When Cd2Si2PSb3 (space group No. 5) is calculated with HISS+SOC, the mh* (harmonic average over directions) is 0.159 m_e and the ω_max(Γ) of the simulation cell is 459.2 cm^-1. When SnGe2N4 (space group No. 74) (+0.5% biaxial strain in the (010) plane) is calculated with DFT-r2SCAN, the longest N–X distance (X = first-shell neighbor) is 2.145 angstrom and the (010) out-of-plane strain is -0.223 %. When Ba2Hf3S8 (space group C2/m) is calculated with DFT-PBEsol, the bulk modulus B0 is 53 GPa. When NbVW2 (space group Fm-3m) is calculated with DFT (LDA), the volume per atom is 15.0 Å³ per atom.